The (001) surface of KNaSe2Zn (C2/c) (film 10.8 angstroms in thickness) was studied in hybrid DFT (HSE06), where its electron affinity (EA) equals 2.35 eV.

Within MACE-MPA-0+D3(BJ) (machine-learned potential), Ag2MgS4Si (I-42m) is found to have a softest optical mode frequency at q = 0 (negative if unstable) of 41.29 cm^-1.

ZrNiIr (Imma) was studied in mBEEF, where its formation energy from the elements equals -0.71 eV per atom.

Within DFT (r2SCAN), PbSe2 (I4/mcm) is found to have a formation energy from the elements of -0.41 eV per atom.

Within TM, an Al substitutional on Ge (3-fold site) in Ge2SbSe3 (P-1) (on 1 of 12 sublattice sites) is found to have a near-Fermi-level density of states (DOS, window half-width ≈ 0.4 eV) of 0.231 states/eV per atom.

The (10-10) surface of PdNiF6 (R-3) (5.7 Å film) was studied in DFT (r2SCAN), where its magnetic moment equals 0.15 μB/atom.

Within DFT (PBEsol), a neutral Mg vacancy (next to 6 Mg, 4 Pt and 2 Zr) in Mg3Pt2Zr (Pmc21) (24-atom host supercell, chemical potentials taken from the elemental phases) is found to have a defect formation enthalpy ΔH_f of 1.46 eV.

Within MACE-MPA-0 (machine-learned potential), Al4As8GaIn3 (Pm) is found to have a mean atomic volume of 25.6 Å³/atom.